Computed values

Pb<sub>3</sub>O<sub>4</sub> in #55
functional: r2SCAN+rVV10
directionally averaged hole effective mass (harmonic mean): 0.447 m₀

Ba<sub>5</sub>As<sub>2</sub>OSe in #123
functional: r²SCAN
directionally averaged hole effective mass (harmonic mean): 0.338 m₀
optical transition energy (median): 4.014 eV

brookite TiO<sub>2</sub>, [100] axis strained by +1.5%, remaining dimensions unchanged
functional: GGA-PBEsol
directionally averaged hole effective mass (harmonic mean): 1.526 m₀
strain energy E<sub>s</sub>: 2.162 meV per atom
stress along the uniaxial loading direction (positive for tension): 4.510 GPa
experiment: unstrained TiO2 (anatase, I41/amd): hole mass = 0.8 m_e

Ba<sub>3</sub>ZrTi<sub>2</sub>O<sub>9</sub> in #25
functional: r²SCAN
remark: doubtful
directionally averaged hole effective mass (harmonic mean): 1.350 m₀

C<sub>6</sub>H<sub>14</sub>N<sub>2</sub> in #14, (001) in-plane biaxial strain of +2.25%
functional: r2SCAN+D3(BJ)-ATM
directionally averaged hole effective mass (harmonic mean): 2.336 m₀

Y<sub>3</sub>ScO<sub>6</sub> in #146, -0.8% [0001] uniaxial strain
functional: HSE06
remark: doubtful
directionally averaged hole effective mass (harmonic mean): 2.481 m₀

BaSrRhH<sub>5</sub> in #44, +1.2% [100] uniaxial strain
functional: EV93
remark: doubtful
directionally averaged hole effective mass (harmonic mean): 3.303 m₀

hexagonal SrNiO<sub>3</sub> in #194
functional: AM05
directionally averaged hole effective mass (harmonic mean): 3.173 m₀